First-principles data

## LuInCr2O8 (space group P-3m1)
r²SCAN results
lowest optical phonon frequency at Γ (imaginary shown as negative): -29.87 cm^-1